First-principles data

Compound & Symmetry & Functional & Remark & Mean electron mass [electron masses] \\
\hline
MgCdSeS & I41md & vdW-DF2 & doubtful: the gap is so narrow that the bands may be inverted & 0.23 \\
rhombohedral RbKBaSrI$_6$ & R3 & WC & - & 0.33 \\
tetragonal YScGa$_2$O$_4$Se$_2$ & I4mm & DFT-PBEsol & - & 0.23 \\
ordered In$_{0.5}$Al$_{0.5}$GaS$_{3}$ & Cm & DFT (LDA) & - & 0.18 \\